Calculations on SnSiSe4 in I-42m with DD-r2SCANH with spin-orbit coupling yield a theoretical E_g of 1.37 eV.
Calculations on CuAl4 in Cmmm with r2SCAN yield a theoretical E_g of 0.00 eV.